Calculated properties

the gas-phase dissociation MoClBr2⁻ → MoBr2 + Cl⁻ was studied in ωB97M-V//ωB97X-D3(BJ) (remark: not checked against measurements), where its ΔE of dissociation at 0 K equals 3.00 eV. the gas-phase reaction Hf(NiPr2)(OMe)3 → HfH(OMe)3 + iPrN=CMe2 was studied in transition-state theory on CCSD(T)//PBE0-D3(BJ) (remark: not checked against measurements; the saddle lies below the separated products), where its log10 of the high-pressure-limit unimolecular rate constant k∞ in s⁻¹ at 200 °C equals -6.2, its log10 of the high-pressure-limit unimolecular rate constant k∞ in s⁻¹ at 300 °C equals -2.8 and its log10 of the high-pressure-limit unimolecular rate constant k∞ in s⁻¹ at 400 °C equals -0.4.